DFT results

the initial intermediate in aqueous-phase W–O bond breaking by HCl in the WO$_2$(OH)–OWO$_2$OH cluster model of WO$_3$ (3 further explicit waters, etchant at 1 mol/L, its parts already together, a path on which the metal first binds the new group; at this point: with the bond whole and a new group other than water on the metal) was studied in ωB97M-V/SMD//B3LYP-D4, where its W-O WBO (bond to leaving group) equals 0.64, its intrinsic atomic orbital (IAO) charge on the W center equals 1.94 e, its intrinsic atomic orbital (IAO) charge of the departing oxygen equals -0.80 e and its Wiberg bond order (WBO) of the new tungsten–chlorine bond equals 0.65.